{"formula": "MnP-type PtGe", "sg": "Pnma", "case": "(001) surface, 6.1 Å film", "xc": "PBEsol", "surface energy [J/m²]": 1.3}
{"formula": "Sc2O3", "sg": "P-3m1", "case": "(0001) surface, 5.6 Å film", "xc": "PBE", "remark": "doubtful: it includes the strain energy of another functional's geometry", "surface energy [J/m²]": 0.4}
{"formula": "CsI3", "sg": "Pnma", "case": "(010) surface, 17.0 Å film", "xc": "PET-OMAD-S (machine-learned potential)", "surface energy [J/m²]": 0.0}
{"formula": "pyrite-type HAlO2 (0 0 1)", "case": "11.9 Å thick", "xc": "PBEsol", "surface energy [J/m²]": 1.0, "experiment": "HAlO2 (boehmite, Cmcm): mean surface energy 0.5 J/m² (surface enthalpy)"}